{"formula": "Sc5Zr2Ta3Os10", "sg": "C2/m, No. 12", "case": "(201) surface plane", "xc": "r2SCAN", "surface formation energy [J m⁻²]": 2.80}
{"formula": "BiAsTe3", "sg": "P2_1/m, No. 11", "xc": "r²SCAN+rVV10", "formation energy [eV atom⁻¹]": -0.08}
{"formula": "Lu2UHfO8", "sg": "I-4, No. 82", "xc": "HSE06", "calculated electronic band gap [eV]": 3.69}
{"formula": "Ba3Pt7Ag8", "sg": "P-62m, No. 189", "case": "neutral platinum vacancy defect (v_Pt)", "xc": "r2SCAN", "vacancy-induced change in total magnetic moment [Bohr magnetons]": 0.00}
{"formula": "RbPtGa6", "sg": "P4/mmm, No. 123", "xc": "r2SCAN", "mass per unit volume [g/cc]": 7.12, "energy above the convex hull of competing phases [meV/atom]": 32, "cohesive energy [eV atom⁻¹]": 3.26, "DOS at EF [per eV per atom]": 0.30}
{"formula": "Ce3SbN", "sg": "P6_3/mmc, No. 194", "xc": "r2SCAN", "site magnetic moment (max.) [Bohr magnetons]": 0.95, "Js [T]": 0.00, "Fermi-level spin polarization magnitude [%]": 0.00, "magnetic energy difference ΔE = E_other − EFM (lowest-energy other order) [meV per magnetic atom]": -9}
{"formula": "TiV2C2", "sg": "Fddd, No. 70", "xc": "r2SCAN", "mass per unit volume [g/cc]": 5.30, "energy above the convex hull of competing phases [meV/atom]": 53, "cohesive energy [eV atom⁻¹]": 6.54, "DOS at EF [per eV per atom]": 0.72}
{"formula": "MgCoSnO4", "sg": "Imma", "xc": "r2SCAN", "bulk elastic modulus [GPa]": 156}
{"formula": "Cu2BeSiTe4", "sg": "I-4, No. 82", "case": "(102) surface plane", "xc": "r2SCAN", "remark": "may be polar", "surface formation energy [J m⁻²]": 0.47}
{"formula": "ScGaS3", "sg": "P31c", "xc": "HSE06", "calculated Eg^dir [eV]": 2.26}
{"formula": "inverse spinel CoFe2O4", "sg": "P4_122, No. 91", "xc": "r²SCAN+U", "magnetic moment [Bohr magnetons per atom]": 0.43, "experimental value": "CoFe2O4 (spinel, Fd-3m): saturation moment per atom 0.529 μB"}
{"formula": "Li2CuAs", "sg": "P63/mmc", "case": "(0001) surface, sites: 1", "xc": "RPA, on RPBE's structures", "H adsorption energy (RPA) [eV]": 0.24}